V_O with 2 N substituting for 2 adjacent O, near the amorphous Al$_2$O$_3$/amorphous SiO$_2$ interface, 1.2 Å into the a-Al$_2$O$_3$ from interface 1 / HSE (remark: one site in one model; the glass itself may hold the carrier; this method missed its lab check) / (+3/+2) charge transition level above the VBM of amorphous Al$_2$O$_3$ 0.09 eV